With PBEsol ΔSCF on r2SCAN+rVV10 geometries, we obtain for an N atom (in C6H18HfN3; bonded to 2 C and Hf) of the adsorbed product of the step Hf(NMe2)4 → Hf(NMe2)3* + NMe2* on clean β-Ga2O3(010) surface (surface concentration Γ = 0.73 nm⁻²) (remark: its lab check passed, but had no case like this; the surface is metastable, as it has a lower form; the product may have lower forms) a N 1s binding energy (referenced to the vacuum level of the adsorbate-free surface, calibrated to one measured line) of 404.07 eV.
Calculations on an N atom (in C11H24HfN3; bonded to H, 2 C and Hf) of reacted HfCp(NMe2)3 (turned into C11H24HfN3 (with H from the slab, on O)) on β-Si3N4(0001) with 6.0 OH and 6.0 NH per nm² (coverage 0.67 per nm²) with r2SCAN ΔSCF on r2SCAN+rVV10 geometries (remark: its lab check passed, but had no case like this; the surface is metastable, as it has a lower form; other products may be lower) yield a N 1s binding energy (referenced to the vacuum level of the adsorbate-free surface, calibrated to one measured line) of 405.36 eV, a N 1s CLS relative to the substrate component of 2.54 eV, a N 1s core-level shift excluding final-state screening, relative to the same line of the substrate of 1.70 eV and a relaxation contribution to the N 1s chemical shift with respect to the substrate peak of 0.84 eV.
With HSE06 ΔSCF on r2SCAN+rVV10 geometries, we obtain for an N atom (in C2H6N; bonded to 2 C, and to Si of the surface) of reacted Ta(NMe2)5 (split into C8H24FN4Ta (with F from the slab, with no bond to the surface) and C2H6N (on Si)) on fluorine-passivated Si(100)-2×1 surface with a single F on every dimer atom (surface concentration Γ = 0.85 nm⁻²) (remark: its lab check passed, but had no case like this; other products may be lower) a N 1s binding energy (referenced to the vacuum level of the adsorbate-free surface, calibrated to one measured line) of 404.08 eV.
Calculations on an N atom (bonded to H and 2 C, and to Rh of the surface) of intact adsorbed HNEtMe on pristine rhodium (111) substrate (surface concentration Γ = 1.01 nm⁻²) with RPBE ΔSCF on r2SCAN+rVV10 geometries (remark: its lab check passed, but had no case like this) yield a N 1s core-level binding energy (CLBE, Fermi-level reference, aligned to one measured peak) of 399.74 eV.
Calculations on an added N atom (bonded to 3 Si at 1.83 to 1.84 Å; 1.2 Å into the Si from the interface) at a Si dangling bond (backed by three Si) with N in place of the Si (charge 0; 1.2 Å into the Si from the interface) in a stack of HfO2 layer on the (001) surface of silicon with r2SCAN ΔSCF on HSE06 geometries (remark: atoms' shifts narrowly missed their lab check; one small model of the interface) yield a N 1s BE (vs. Si VBM, calibrated to one measured peak) of 397.03 eV.
With PBEsol ΔSCF on r2SCAN+rVV10 geometries, we obtain for an N atom (in C4H12N2Sn; bonded to 2 C and Sn; accepting an H bond from O) of the adsorbed product of the step O-H* + O-Sn(NMe2)3* → (O)2Sn(NMe2)2* + HNMe2 (earlier: Sn(NMe2)4 binds at O-H and loses NMe2 as HNMe2) on hydroxylated rutile SnO2(110) with 4.7 terminal and 4.7 bridging OH per nm² (surface concentration Γ = 0.78 nm⁻²) (remark: its lab check passed, but had no case like this; the product may have lower forms) a N 1s binding energy (referenced to the vacuum level of the adsorbate-free surface, calibrated to one measured line) of 404.24 eV.
Calculations on an N atom (bonded to 2 C and Hf, and to Zr of the surface; one of 2 alike) of intact adsorbed Hf(NMe2)4 on hydroxylated m-ZrO2(-111) at a bridging OH coverage of 4.5 nm⁻² (surface concentration Γ = 0.75 nm⁻²) with r2SCAN ΔSCF on r2SCAN+rVV10 geometries (remark: its lab check passed, but had no case like this; a bond of the surface opens) yield a N 1s binding energy (referenced to the vacuum level of the adsorbate-free surface, calibrated to one measured line) of 402.41 eV.
With HSE06 ΔSCF on r2SCAN+rVV10 geometries, we obtain for an N atom (in C8H24N4Ta; bonded to 2 C and Ta; N-C 1.45 to 1.46 Å, N-Ta 2.02 Å) of the adsorbed product of the step Ta(NMe2)5 → Ta(NMe2)4* + NMe2* on bare monoclinic HfO2(-111) (coverage 0.76 per nm²) (remark: its lab check passed, but had no case like this; the product may have lower forms) a N 1s binding energy (referenced to the vacuum level of the adsorbate-free surface, calibrated to one measured line) of 403.31 eV.
With PBEsol ΔSCF on r2SCAN+rVV10 geometries, we obtain for an N atom (bonded to O and Si of the surface; accepting an H bond from O) of adsorbed atomic N on OH-terminated amorphous SiO2 (4.1 OH nm⁻²) (surface concentration Γ = 0.69 nm⁻²) (remark: its lab check passed, but had no case like this; one small patch, and a learned potential made the glass; the surface is metastable, as it has a lower form; a bond of the surface opens; less sure, as electrons probably drifted into a level that the hole pulls down; about the mean of a spin-split line) a N 1s binding energy (referenced to the vacuum level of the adsorbate-free surface, calibrated to one measured line) of 405.59 eV.
Calculations on an N atom (in H3N2; bonded to H and N, and to 2 W of the surface) of the adsorbed product of the step N2H4 → NHNH2* + H* (N2H4 dissociates at a bond to H) on pristine tungsten (110) substrate (surface concentration Γ = 0.88 nm⁻²) with PBEsol ΔSCF on r2SCAN+rVV10 geometries (remark: its lab check passed, but had no case like this; the product may have lower forms) yield a N 1s core-level binding energy (CLBE, Fermi-level reference, aligned to one measured peak) of 399.67 eV.
With PBEsol ΔSCF on r2SCAN+rVV10 geometries, we obtain for an N atom (bonded to 2 C and Hf; one of 2 alike) of intact adsorbed HfCp(NMe2)3 on bare Mo(110) (coverage 0.89 per nm²) (remark: its lab check passed, but had no case like this; partly dissociated, with a bond stretched by over 18%) a N 1s core-level binding energy (CLBE, Fermi-level reference, aligned to one measured peak) of 398.05 eV.
With r2SCAN ΔSCF on r2SCAN+rVV10 geometries, we obtain for an N atom (bonded to 2 C and Hf, and to Al of the surface) of intact adsorbed Hf(NMe2)4 on AlN(10-10), with one F on each top Al and one H on each top N (surface concentration Γ = 1.08 nm⁻²) (remark: its lab check passed, but had no case like this) a N 1s binding energy (referenced to the vacuum level of the adsorbate-free surface, calibrated to one measured line) of 404.05 eV, a N 1s CLS relative to the substrate component of 0.61 eV, a N 1s core-level shift excluding final-state screening, relative to the same line of the substrate of 0.17 eV and a relaxation contribution to the N 1s chemical shift with respect to the substrate peak of 0.44 eV.
Calculations on an added N atom (bonded to 2 Hf at 2.01 to 2.08 Å and 2 Zr at 2.07 to 2.40 Å; 4.0 Å into the orthorhombic Hf0.5Zr0.5O2 from the electrode's outer plane that the polarization points towards) at N on O's site (4.0 Å into the orthorhombic Hf0.5Zr0.5O2 from the electrode's outer plane that the polarization points towards) in a stack of TiN(111)–orthorhombic Hf0.5Zr0.5O2–TiN(111) sandwich structure with its oxygen content raised by 5.6 atoms/nm² with PBEsol ΔSCF on r2SCAN geometries (remark: atoms' shifts narrowly missed their lab check; one small model of the interface; the oxide has a head-to-head domain wall) yield a N 1s XPS peak position in binding energy (E_F = 0, calibrated to one measured peak) of 396.89 eV, a N 1s XPS chemical shift from the mean line of the electrode interior in the defect-free stack of -0.35 eV, a N 1s binding energy shift due to initial-state effects, relative to the line averaged over the electrode interior before the defect is introduced of -0.91 eV and a core-hole relaxation part of the N 1s chemical shift with respect to the average line inside the electrode in the pristine structure of 0.56 eV.
Calculations on an N atom (bonded to 6 Ti at 2.08 to 2.23 Å; 3.0 Å from the defect's centre; 2.1 Å into the electrode from the electrode's other outer plane) at O on N's site (4.2 Å into the electrode from the electrode's outer plane) in a stack of m-HfO2(010) with TiN(001) top and bottom electrodes with r2SCAN ΔSCF (remark: atoms' shifts narrowly missed their lab check; one small model of the interface; the stack has a lower, rebuilt form) yield a N 1s XPS peak position in binding energy (E_F = 0, calibrated to one measured peak) of 397.16 eV and a N 1s XPS chemical shift from the mean line of the electrode interior in the defect-free stack of 0.12 eV.
Calculations on an N atom (in a molecule with no bond to the surface; bonded to 2 C and Si) of intact adsorbed SiMe3(NEt2) on H-covered Ru(0001) (θ = 1 ML, fcc sites) (surface concentration Γ = 0.99 nm⁻²) with r2SCAN ΔSCF on r2SCAN+rVV10 geometries (remark: its lab check passed, but had no case like this; at best metastable, as a reacted form is lower; the hole is probably overscreened in this small cell) yield a N 1s core-level binding energy (CLBE, Fermi-level reference, aligned to one measured peak) of 397.60 eV.
Calculations on an N atom (bonded to N and C, and to Si of the surface) of intact adsorbed benzotriazole on bare CoSi2(111), ending in a Si-Co-Si trilayer (coverage 0.91 per nm²) with r2SCAN ΔSCF on r2SCAN+rVV10 geometries (remark: its lab check passed, but had no case like this) yield a N 1s core-level binding energy (CLBE, Fermi-level reference, aligned to one measured peak) of 400.01 eV.